Computed values

Crystal; Symmetry; Functional; Direct absorption onset at α = 1 μm⁻¹ [eV]; Computed absorption onset energy minus bandgap [eV]; Direct absorption onset at α = 10 μm⁻¹ [eV]; Absorption coefficient at 589 nm from direct transitions [per μm]; Ideal solar conversion efficiency of a 0.5 micron thick PV cell without phonon-assisted absorption [%]
AtCeO; P4/nmm; r2SCAN+rVV10 shifted to the HSE06 gap; 3.70; 0.12; 5.80; 0.00; 0.5
K3O6Sb2Y; P-3m1; r2SCAN shifted to the HSE06 gap; 4.32; 0.45; 4.46; 0.00; 0.0
C20H30Br2Th; Fmm2; r2SCAN+rVV10 shifted to the HSE06 gap; 4.03; 0.00; 4.10; 0.00; 0.0
BK3S3; P2_1/c; r2SCAN+rVV10 shifted to the HSE06 gap; 3.83; 0.11; 4.61; 0.00; 0.2